Computed values

| Compound | Symmetry | Case | Functional | Remark | Surface energy [J/m²] | experiment |
|---|---|---|---|---|---|---|
| hexagonal LaIr2Al9(11-20) surface | P6/mmm, #191 | - | DFT-r2SCAN | - | 1.34 | - |
| Zr30Ag5In12Ga | I422 | (101) surface | DFT-r2SCAN | - | 1.65 | - |
| Fe2O3 | Pbcn | (110) surface | DFT-r2SCAN | - | 0.76 | Fe2O3 (R-3c): mean surface energy 1.357 J/m² |
| orthorhombic TaPd3(010) surface | Pmmn, #59 | - | DFT-r2SCAN | - | 1.92 | - |
| VMnSi4 | P6422 | (11-21) surface, no spin | DFT-r2SCAN | may be polar | 2.08 | - |
| trigonal Au2Ti7N6(0001) surface | P-3m1, #164 | - | DFT-r2SCAN | - | 0.99 | - |
| trigonal Nb2RePtB5(0001) surface | P-3m1, #164 | - | DFT-r2SCAN | - | 1.66 | - |
| trigonal thallium pyrovanadate (Tl4V2O7) | P-3m1, #164 | (10-10) surface plane | DFT-r2SCAN | - | 0.28 | - |
| monoclinic CaNi2In2(001) surface | C2/m, #12 | no spin | DFT-r2SCAN | - | 1.12 | - |
| triclinic ordered MgIn0.2Al1.8Te4(011) surface | P1, #1 | - | r2SCAN+rVV10 | - | 0.56 | - |
| LiSr3AlSb2Se2 | P21/c | (10-2) surface | r2SCAN+rVV10 | - | 0.60 | - |
| cubic Sc3Ni6Al2(310) surface | Im-3m, #229 | no spin | DFT-r2SCAN | - | 2.06 | - |
| orthorhombic MgCd2TeSe2(310) surface | Cmc2_1, #36 | - | r2SCAN+rVV10 | - | 0.44 | - |
| nickeline (nickel monoarsenide) | P6_3/mmc, #194 | (10-10) surface plane, no spin | DFT-r2SCAN | - | 0.90 | - |
| monoclinic Sr3BrCl5(11-1) surface | C2/m, #12 | - | r2SCAN+rVV10 | - | 0.36 | - |
| orthorhombic BaIrGa4(102) surface | Pmma, #51 | - | DFT-r2SCAN | perhaps lowered by a distortion | 0.90 | - |